DFT results

compound & symmetry & case & method & remark & surface energy [J/m²] \\
\hline
Sc3Te4 & R3m & (0001) face & r²SCAN+rVV10 & - & 0.15 \\
Na4Ge2Te5 & P-1 & (001) surface & r²SCAN+rVV10 & - & 0.33 \\
Zr3PbC & Pnma & (100) face & r²SCAN & - & 1.70 \\
antiperovskite Ca3BiN & - & (100) face & r²SCAN+rVV10 & may be polar & 1.11 \\
Sc2AgS & Cmcm & (101) surface & r²SCAN & - & 0.93 \\
Ca3Pd4As4 & Pmmm & (111) surface & r²SCAN & - & 0.91 \\
Ag2ZnSiTe4 & I-42m & (101) face & r²SCAN+rVV10 & - & 0.40 \\
La2SnTe & C2/c & (22-1) face & r²SCAN & - & 0.74 \\
Ta3Al & Pm-3n & (310) face & r²SCAN+rVV10 & - & 2.76 \\
SrMg2O3 & Immm & (011) face & r²SCAN & - & 1.25 \\
Na2In2GeSe6 & Cc & (110) face & r²SCAN+rVV10 & - & 0.39 \\
K5BrCl4 & R-3m & (10-14) surface & r²SCAN & - & 0.26 \\
Cs2PbO2 & P-1 & (001) surface & r²SCAN+rVV10 & - & 0.32 \\
TiW3 & Immm & (001) face & r²SCAN & - & 3.19 \\
Y3Pt4Si4 & Immm & (011) face & r²SCAN & - & 1.54 \\
Ti2NbGa & Cmcm & (001) surface & r²SCAN & - & 2.18 \\